DFT results

amorphous SiO<sub>2</sub> surface with 4.1 OH groups per nm², band of the Si-O stretch of O bonded to Hf and Si (mixed with the Si-O stretch of OH bonded to Si; antisymmetric Hf-O stretch of O bonded to Hf and Si; the lower in wavenumber of 2 such; one mode per cell) at the reacting site after the step O-H* + O-HfCl3* → (O)2HfCl2* + HCl (earlier: HfCl4 binds at O-H and loses Cl as HCl), cell area 1.5 nm²
functional: r2SCAN+rVV10
remark: one small patch, and a learned potential made the glass; the product may have lower forms
average length of the stretching bonds: 1.615 Å
Cartesian interatomic force constant along the bond: 24.9 eV/Å²
portion of the band attributable to the stated motion: 44 %